Calculated properties

PBEsol gives Np2Rh2Al (P4/mbm) a frequency of the lowest Γ-point optical mode (negative values denote imaginary frequencies) of 36.76 cm^-1.
MACE-MPA-0 (machine-learned potential) gives Fe3GaIn2 (P4/mmm) a frequency of the lowest Γ-point optical mode (negative values denote imaginary frequencies) of 84.23 cm^-1.
r2SCAN predicts that GeC (germanium carbide) (P3m1, No. 156) (at p = 5 GPa) has a frequency of the lowest Γ-point optical mode (negative values denote imaginary frequencies) of 105.4 cm^-1.
MACE-MPA-0 (machine-learned potential) predicts that Rb2KCu3Sb2 (R-3m) has a frequency of the lowest Γ-point optical mode (negative values denote imaginary frequencies) of -52.19 cm^-1.
PBEsol gives Ru2NiPdSi2 (P4/mmm) a frequency of the lowest Γ-point optical mode (negative values denote imaginary frequencies) of 96.52 cm^-1.
MACE-MPA-0 (machine-learned potential) gives Y3LuTe2SeS (Pm) a frequency of the lowest Γ-point optical mode (negative values denote imaginary frequencies) of 52.10 cm^-1.
MACE-MPA-0 (machine-learned potential) gives Mn2CrGeS6 (R3, No. 146) a frequency of the lowest Γ-point optical mode (negative values denote imaginary frequencies) of 86.27 cm^-1.
r2SCAN gives Na2Ba2UO2S4 (P-1) (+4.5% biaxial strain in the (001) plane, other dimensions held) a frequency of the lowest Γ-point optical mode (negative values denote imaginary frequencies) of 71.09 cm^-1, an orientationally averaged electronic relative permittivity εr,∞ of 4.446 and a long-wavelength refractive index n∞ averaged over polarisation directions of 2.109.
LDA predicts that UIr3B2 (P6/mmm, No. 191) has a frequency of the lowest Γ-point optical mode (negative values denote imaginary frequencies) of 75.89 cm^-1.
Stillinger-Weber (force field) gives HgZn4SeTe4 (Cm) a frequency of the lowest Γ-point optical mode (negative values denote imaginary frequencies) of 41.60 cm^-1.
r2SCAN+rVV10 gives Pb2SSe (R3m) a frequency of the lowest Γ-point optical mode (negative values denote imaginary frequencies) of 40.33 cm^-1.
PBEsol gives wurtzite lithium bromide (at p = 4.5 GPa) a frequency of the lowest Γ-point optical mode (negative values denote imaginary frequencies) of 36.08 cm^-1, an orientationally averaged electronic relative permittivity εr,∞ of 3.071, a long-wavelength refractive index n∞ averaged over polarisation directions of 1.752 and a linear birefringence (e-ray index minus o-ray index) of 0.020. Experiment gives LiBr (Fm-3m) at ambient pressure an electronic permittivity of 3.2 (table mostly at 300 K) and a refractive index of 1.784 (at 589 nm, 298 K).
PET-OMAD-S (machine-learned potential) gives Pd5SnGe (P4/mmm, No. 123) a frequency of the lowest Γ-point optical mode (negative values denote imaginary frequencies) of 90.74 cm^-1.
LDA predicts that FeCo2Ni9 (P4/mmm, No. 123) has a frequency of the lowest Γ-point optical mode (negative values denote imaginary frequencies) of 122.6 cm^-1.
PET-OMat-S (machine-learned potential) gives HfCuSn (P-62m) a frequency of the lowest Γ-point optical mode (negative values denote imaginary frequencies) of 46.13 cm^-1.
PET-MAD-S 1.6 (machine-learned potential) gives BaLuTe2F (P4/mmm, No. 123) a frequency of the lowest Γ-point optical mode (negative values denote imaginary frequencies) of 48.78 cm^-1.